| compound | space group | system | method | remark | result |
|---|---|---|---|---|---|
| Pb7S5Se2 (110) surface | P-1 | 8.2 Å thick film | HISS | - | ionisation energy 5.3 eV |
| Al2CuNi3 | P4/mmm | - | DFT (LDA) | doubtful: the average over energy may be far from the value at the Fermi level itself, and can even change the other way | density of states N(E) averaged over approximately EF ± 0.4 eV 0.468 states/eV per atom |
| GaSeZr | P4/nmm | - | hybrid DFT (HSE06) | - | computed bandgap 0.0 eV |
| AsRhZr (110) surface | F-43m | 8.5 Å thick film | WC | - | ionisation energy 3.8 eV |
| ClITa2Te8 | P1 | - | rev-vdW-DF2 | - | ΔHf -0.4 eV atom⁻¹ |
| AgCo5Cu2Ni4 | Cm | - | DFT-PBEsol | - | computed bandgap 0.0 eV |
| MoNi2Zn | - | (110) film, about 7 Å thick, with W for the outermost Mo | vdW-DF-cx | - | electron work function 4.7 eV |
| B2GeLa3Rh9 | P-3m1 | neutral interstitial boron (B_i), 30-atom simulation cell, with respect to the elemental phases | hybrid DFT (HSE06) | doubtful: it includes the strain energy of another functional's geometry | formation enthalpy 0.2 eV |
| TiGeO4 | C2/m | (100) surface, 14.0 Å film | DFT (LDA) | - | ionisation energy 6.5 eV |
| In4Mg5Pd4 | P-1 | neutral interstitial boron atom (B_i), 26-atom simulation cell, with respect to the elemental phases | DFT-PBEsol | - | formation enthalpy 2.3 eV |
| Al4Cu | I4/mmm | substitutional germanium impurity at the aluminum site (Ge_Al) (next to 8 Al and 4 Cu), 25% Ge substitution | DFT-PBEsol | - | density of states N(E) averaged over approximately EF ± 0.4 eV 0.394 states/eV per atom |
| Sb2SnZn | I-42d | substitutional silver impurity at the tin site (Ag_Sn), on 1 of 8 sublattice sites | r2SCAN+SOC | doubtful: it includes the strain energy of another functional's geometry | substitution energy 1.3 eV |
| Cd7MgSSe7 | P3m1 | substitutional aluminum impurity at the cadmium site (Al_Cd) (site 6 of 7), on 1 of 21 sublattice sites | hybrid DFT (HSE06) | doubtful: it includes the strain energy of another functional's geometry | substitution energy 0.6 eV |
| Al2AsB3P4 (11-20) surface | R3m | 5.2 Å thick film | r2SCAN+D4 | doubtful: the cells may differ in a second way, such as a distortion that only some of them made, so their differences needn't come from the stated change | ionisation energy 5.1 eV |
| AuCuIn2Te4 | Fmm2 | - | hybrid DFT (HSE06) | - | computed bandgap 0.4 eV |
| In2NTi2 (11-20) surface | R-3m | 7.8 Å thick film | AM05 | doubtful: it includes the strain energy of another functional's geometry | surface energy γ 1.5 J m-2 |